Computed values

In₂O₃ with an amorphous structure, In atom (bonded to 6 O; 3.30 Å from the defect) at an O vacancy holding one H (charge +1; as H on metal; the missing O was bonded to 4 In; nearest metals In at 2.3 Å, In at 2.4 Å, In at 2.5 Å, In at 2.5 Å and In at 3.0 Å) | LAK on r2SCAN geometries (remark: such values missed their lab check, which had only other elements; a learned potential made the glass) | quadrupole coupling C_Q of ¹¹⁵In: -311 MHz
Nb₄N₃ (I4/mmm, No. 139), Hf dopant on a Nb site, lowest of the nonequivalent sites, elemental-reference or zero-vacancy-energy bounds for the rich limits, equilibrium with other compounds disregarded | optB86b-vdW on r2SCAN geometries (remark: not checked against measurements) | solution energy (Nb-rich, Hf from bulk Hf): -1.07 eV | solution energy (N-rich, Hf from bulk Hf): -3.08 eV
the gas-phase protolysis NbF5 + CH3CH2OH → Nb(CH3CH2O)F4 + HF | ωB97X-D3(BJ) | Nb-O distance (new bond in the first product): 1.82 Å | Nb-O Mayer bond order (new bond in the first product): 1.11 | Hirshfeld charge on the Nb in the first product: 1.09 e | H-F distance (new bond in the second product): 0.93 Å | H-F Mayer bond order (new bond in the second product): 0.97
Si3N4 on the polar faces of Al0.25Ga0.75N, N atom (bonded to 2 Si at 1.62 to 1.69 Å with an angle of 117°; 2.4 Å from the defect's centre; 3.9 Å into the amorphous Si3N4 from the interface at the N face (000-1) of Al0.25Ga0.75N) at interstitial H (charge -1; 5.4 Å into the amorphous Si3N4 from the interface at the N face (000-1) of Al0.25Ga0.75N) in a stack | r2SCAN ΔSCF on HSE06 geometries (remark: atoms' shifts narrowly missed their lab check; one small model of the interface; includes a wider rearrangement of the stack; includes this model's interface dipole) | core-level N 1s binding-energy shift (relative to the mean line inside the Al0.25Ga0.75N without the defect): -2.57 eV
zircon (ZrSiO₄), Y dopant on a Zr site paired with a F dopant on an O site, minimum-energy configuration at every charge state | HSE06 (remark: the supercell may bias an open shell's anisotropy; not checked against measurements) | lowest principal value of the elastic dipole (positive if it expands the crystal) (charge +1, Fermi level at the valence band top): 9.9 eV | middle principal value of the elastic dipole (positive if it expands the crystal) (charge +1, Fermi level at the valence band top): 13.8 eV | highest principal value of the elastic dipole (positive if it expands the crystal) (charge +1, Fermi level at the valence band top): 16.8 eV
Ge(100)-(2×1), with one H on each dimer atom, band of the C-C stretch of CH3 bonded to C (mixed with the rock of CH3 bonded to C; the higher in wavenumber of 2 such; one mode per cell) at the reacting site after the step Ge-H* + Hf(NEtMe)4 → Ge-Hf(NEtMe)3* + HNEtMe, 1.3 nm² cell | r2SCAN+rVV10 (remark: the product may have lower forms) | harmonic wavenumber: 1073 cm-1
MgZnO₂ (Pmc2₁, No. 26), Si dopant on a Mg site, chemically ordered alloy | HSE06 (remark: this charge state isn't settled) | distance from the Si atom to its nearest neighbour, O (charge +2): 1.66 Å | displacement of the Si atom from the lattice site (charge +2): 0.03 Å
O penetration into Ru(0001), O overlayer of areal density 10.5 nm⁻² (6 atoms per cell), most weakly held atom penetrating from its optimal site no more than 2.15 Å beneath the surface to its optimal site 2.15 to 4.3 Å beneath it, remainder left adsorbed | RPBE on rescaled rev-vdW-DF2 geometries (remark: not checked against measurements) | overall barrier (without zero-point energy): 2.00 eV
hydroxylated α-cristobalite SiO₂(101) (single silanols, 4.9 OH/nm²), band of the C-C stretch of CH3 bonded to C (one mode per cell) at the reacting site after the step O-MoCl4* + AlEt3 → O-MoEtCl3* + AlEt2Cl (earlier: MoCl5 binds at O-H and loses Cl as HCl), 1.6 nm² supercell | PBEsol (remark: not checked against measurements; another conformer than in r2SCAN+rVV10; the product may have lower forms) | infrared intensity (per cell, field normal to the surface): 4.3 km/mol
Mn substituting for Co at the coincidence interface of Si-terminated CoSi2(111) with N-terminated wurtzite AlN(000-1), one impurity atom per 1.10 nm², near-coincidence match of 9:13 surface cells, in-plane rotation 13.9°, misfit accommodated by straining AlN 0.7% and 0.7% | r²SCAN (remark: not checked against measurements; an idealized interface, with no sites tried inside the AlN) | segregation energy from a substitutional site in bulk CoSi2 (negative if bound) (most stable site): -1.38 eV
the reaction Ti(C6H6)2(g) + 3/2 SiH3Cl(g) → TiSi(s) + 2 C6H6(g) + 1/2 SiHCl3(g) + 2 H2(g) | r2SCAN+rVV10//rev-vdW-DF2 (remark: this method missed its lab check, putting depositions too far uphill) | electronic reaction energy: -1.69 eV | reaction free energy with each gas at 1 bar (200 °C): -2.77 eV | reaction free energy with each gas at 1 bar (300 °C): -2.99 eV | reaction free energy with each gas at 1 bar (400 °C): -3.20 eV
amorphous phase of In-Ga-Zn-O with 3:1:2 cation stoichiometry, O atom (bonded to 3 In and 1 Ga; 3.08 Å from the defect) at an O vacancy holding two H (charge +2; as one H on metal and a hydroxyl; the missing O was bonded to 1 In and 2 Zn; nearest metals Zn at 1.9 Å, Zn at 2.0 Å, In at 2.1 Å, In at 3.3 Å and Ga at 3.4 Å) | HSE06 on r2SCAN geometries (remark: such values missed their lab check; a learned potential made the glass) | quadrupole coupling C_Q of ¹⁷O: 3.57 MHz
amorphous Ga-Zn mixed oxide with a molar Ga-to-Zn ratio of 5:1, O atom (bonded to 2 Ga and 1 Zn at 1.82 to 1.98 Å), quenched sample no. 8, free of defects | HSE06 on r2SCAN geometries (remark: such values missed their lab check; a learned potential made the glass) | quadrupole coupling C_Q of ¹⁷O: 4.90 MHz
interstitially incorporated Ge in amorphous Ru₇₂B₂₈, relaxation started from the biggest holes in the network, averaged over sites | r²SCAN (remark: not checked against measurements; a learned potential made the glass; some hops end in hardly any well) | solution energy at the easiest hop's saddle (against bulk Ge): 2.08 eV
bare (111)-oriented iridium surface, surface Ir atom (bonded to 9 Ir, and to Ti of the adsorbate; level with the adsorbate-free surface's top heavy atom) beside intact adsorbed TiI4, θ = 0.98 nm⁻² | r2SCAN ΔSCF on r2SCAN+rVV10 geometries (remark: its lab check passed, but had no case like this; partly dissociated, with a bond stretched by over 18%; at best metastable, as a reacted form is lower) | core-level Ir 4f7/2 binding energy (from the Fermi level, calibrated to one measured line): 60.52 eV | core-level Ir 4f7/2 binding-energy shift (relative to the substrate's own line): -0.28 eV | initial-state part of the Ir 4f7/2 shift (relative to the substrate's own line): -0.48 eV | final-state (screening) part of the Ir 4f7/2 shift (relative to the substrate's own line): 0.20 eV
gas-phase dissociative electron attachment e⁻ + Co(CO)2(NO)(thf) → Co(CO)2(thf)⁻ (as loosely held pieces) + NO, thf: tetrahydrofuran | ωB97M-V//ωB97X-D3(BJ) (remark: not checked against measurements; spin-contaminated; a ground state's spin is unsure) | thermochemical threshold energy at 0 K: 1.46 eV
2H-MoSe₂ (space group P63/mmc) with F replacing 1% of the Se atoms (3.2×10²⁰ cm⁻³), bulk layered crystal, periodic neutral dopants, undoped r2SCAN+rVV10 lattice, site symmetry m, no SOC | r2SCAN on r2SCAN+rVV10 geometries (remark: not checked against measurements; another form is close in energy, and other methods may prefer it) | calculated mean energy of the majority-spin impurity band in the gap (above the valence band edge): 0.33 eV | calculated bottom of the majority-spin impurity band in the gap (above the valence band edge): 0.32 eV | calculated top of the majority-spin impurity band in the gap (above the valence band edge): 0.33 eV | filling of the majority-spin impurity band in the gap: 100 % | share on F of the majority-spin impurity band in the gap: 5 % | share on F's neighbors of the majority-spin impurity band in the gap: 62 %
amorphous In-Ga mixed oxide with a molar In-to-Ga ratio of 1:1, Ga atom (bonded to 4 O; 3.97 Å from the defect) at an O vacancy with one H 2.6 Å away (charge -1; as H on metal; the missing O was bonded to 2 In and 1 Ga; the metals nearest to the vacant site are Ga at 1.6 Å, In at 1.9 Å, In at 2.0 Å, Ga at 3.6 Å and In at 3.7 Å) | HSE06 on r2SCAN geometries (remark: such values missed their lab check; a learned potential made the glass; metals trap two of the electrons, and in HSE06 such forms are almost never as stable as charge +1) | quadrupole coupling C_Q of ⁷¹Ga: -21.5 MHz
tungsten silicide (WSi₂) (I4/mmm, No. 139), interstitial F atom, energetically preferred site, F with 1 Si and 1 W neighbors | r²SCAN | Bader charge of F: -0.97 e | Bader volume of F: 8.2 Å³
bare (111)-oriented platinum surface, O atom (in OH; bonded to H, and to 2 Pt of the surface; donating an H bond to O) of reacted H2O2 (split into 2 × OH (on Pt)), θ = 0.94 nm⁻² | RPBE ΔSCF on r2SCAN+rVV10 geometries (remark: not checked against measurements; other products may be lower) | core-level O 1s binding-energy shift (relative to O bonded to H and O in gaseous H2O2, after adding the adsorbate-free surface's work function): -5.38 eV
clean monoclinic HfO₂(1̄11) surface, C atom (bonded to 3 H and N; C-N 1.46 Å) of intact adsorbed Sn(NMe2)4, θ = 0.76 nm⁻² | PBEsol ΔSCF on r2SCAN+rVV10 geometries (remark: not checked against measurements) | core-level C 1s binding-energy shift (relative to C bonded to 3 H and N in gaseous Sn(NMe2)4): -0.16 eV
4H-carborundum, Si monovacancy paired with a Cl dopant on a C site, hk configuration, Si(h) and C(k) sites, total magnetic moment 1 μ_B for q = +2 and 2 μ_B for q = +1 | DD-r2SCAN (remark: the spin is unsure; may be a broken-symmetry spin state; such values missed their lab check) | relaxation energy (charge +2, from the geometry of charge +1): 0.36 eV | Huang Rhys factor (charge +2, from the geometry of charge +1): 5.6 | effective phonon energy (charge +2, along the +2/+1 configuration coordinate): 55 meV | relaxation energy (charge +1, from the geometry of charge +2): 0.29 eV | Huang Rhys factor (charge +1, from the geometry of charge +2): 4.7 | effective phonon energy (charge +1, along the +2/+1 configuration coordinate): 50 meV
amorphous In-Zn mixed oxide with a molar In-to-Zn ratio of 5:1, O atom (bonded to 4 In; 2.52 Å from the defect) at an O vacancy (charge +2; the missing O was bonded to 4 In; nearest metals In at 2.0 Å, In at 2.5 Å, In at 2.9 Å, In at 3.0 Å and Zn at 3.2 Å) | r²SCAN (remark: such values missed their lab check; a learned potential made the glass; includes a lasting rearrangement of the glass) | quadrupole coupling C_Q of ¹⁷O: 2.05 MHz | field-gradient asymmetry η: 0.52
barium titanium oxide (BaTiO₃) (P4mm, No. 99), tetragonal perovskite, pulled along [111] with every other stress component zero | RPBE (remark: in r2SCAN the structure is unstable, or nearly so, even before it's strained; the structure may change to another form before the highest stress) | true tensile stress (at 1.38% tensile strain): 1.14 GPa | true tensile stress (at 1.75% tensile strain): 1.56 GPa | true tensile stress (at 2.5% tensile strain): 2.39 GPa | true tensile stress (at 5% tensile strain): 4.31 GPa | true tensile stress (at 7.5% tensile strain): 5.48 GPa | true tensile stress (at 10% tensile strain): 5.96 GPa